DFT results

non-crystalline In-Ga oxide of metal composition In:Ga = 1:2, Ga atom (bonded to 4 O; 3.09 Å from the defect) at an O vacancy holding one H (charge -1; as H on metal; the missing O was bonded to 3 Ga; nearest metals Ga at 1.6 Å, In at 2.2 Å, Ga at 2.3 Å, Ga at 2.9 Å and Ga at 3.4 Å); DFT-r2SCAN (remark: not checked against measurements; a learned potential made the glass; metals trap two of the electrons, and in HSE06 such forms are almost never as stable as charge +1; without the cell's charged background, about 0.2 eV higher per unit of positive charge; with the core hole its sign may differ); Ga 1s binding energy shift without final-state effects, relative to the Ga average in the defect-free film -0.37 eV; initial-state chemical shift of the Ga 1s XPS binding energy from the same atom's defect-free value -0.19 eV
amorphous Ga$_2$O$_3$ (a-Ga$_2$O$_3$), Ga atom (bonded to 4 O; 3.32 Å from the defect) at an O vacancy (charge +2; the missing O was bonded to 3 Ga; nearest metals Ga at 1.7 Å, Ga at 2.0 Å, Ga at 2.8 Å, Ga at 3.3 Å and Ga at 3.3 Å); DFT-r2SCAN (remark: not checked against measurements; a learned potential made the glass; includes a lasting rearrangement of the glass; without the cell's charged background, about 0.2 eV higher per unit of positive charge; with the core hole its sign may differ); Ga 1s binding energy shift without final-state effects, relative to the Ga average in the defect-free film -0.19 eV; initial-state chemical shift of the Ga 1s XPS binding energy from the same atom's defect-free value 0.10 eV
non-crystalline Ga-Zn oxide of metal composition Ga:Zn = 5:1, Ga atom (with a share of the trapped electrons; neighbours O at 1.84, 1.91 and 2.00 Å; nearest metal Ga at 2.52 Å; 1.21 Å from the defect) at an O vacancy (charge 0; the missing O was bonded to 2 Ga and 1 Zn; nearest metals Ga at 1.2 Å, Ga at 1.6 Å, Zn at 2.5 Å, Ga at 3.1 Å and Ga at 3.3 Å); DFT-r2SCAN (remark: not checked against measurements; a learned potential made the glass; with the core hole its sign may differ); Ga 1s binding energy shift without final-state effects, relative to the Ga average in the defect-free film 0.05 eV; initial-state chemical shift of the Ga 1s XPS binding energy from the same atom's defect-free value 0.06 eV
amorphous In-Ga-Zn oxide (In:Ga:Zn = 2:3:1), Ga atom (with a share of the trapped electrons; neighbours O at 1.85, 1.90 and 1.93 Å; nearest metal Ga at 2.44 Å; 1.69 Å from the defect) at an O vacancy (charge 0; the missing O was bonded to 1 In and 2 Ga; nearest metals Ga at 1.7 Å, Ga at 1.8 Å, In at 2.6 Å, In at 3.2 Å and Zn at 3.5 Å); DFT-r2SCAN (remark: not checked against measurements; a learned potential made the glass; with the core hole its sign may differ); Ga 1s binding energy shift without final-state effects, relative to the Ga average in the defect-free film 0.28 eV; initial-state chemical shift of the Ga 1s XPS binding energy from the same atom's defect-free value 0.02 eV
non-crystalline In-Ga oxide of metal composition In:Ga = 1:5, Ga atom (bonded to 4 O; 3.86 Å from the defect) at an O vacancy with one H 2.9 Å away (charge -1; as H on metal; the missing O was bonded to 4 Ga; the metals nearest to the vacant site are Ga at 1.4 Å, Ga at 1.5 Å, Ga at 2.4 Å, Ga at 3.5 Å and Ga at 3.8 Å); DFT-r2SCAN (remark: not checked against measurements; a learned potential made the glass; metals trap two of the electrons, and in HSE06 such forms are almost never as stable as charge +1; without the cell's charged background, about 0.2 eV higher per unit of positive charge; with the core hole its sign may differ); Ga 1s binding energy shift without final-state effects, relative to the Ga average in the defect-free film -0.17 eV; initial-state chemical shift of the Ga 1s XPS binding energy from the same atom's defect-free value -0.06 eV
non-crystalline In-Ga oxide of metal composition In:Ga = 1:1, Ga atom (bonded to 4 O; 2.38 Å from the defect) at interstitial H (charge +1; as a hydroxyl; nearest metals Ga at 2.4 Å, Ga at 2.4 Å, In at 2.8 Å, In at 2.9 Å and Ga at 3.0 Å); DFT-r2SCAN (remark: not checked against measurements; a learned potential made the glass; includes a lasting rearrangement of the glass; without the cell's charged background, about 0.2 eV higher per unit of positive charge; with the core hole its sign may differ); Ga 1s binding energy shift without final-state effects, relative to the Ga average in the defect-free film 0.04 eV; initial-state chemical shift of the Ga 1s XPS binding energy from the same atom's defect-free value 0.14 eV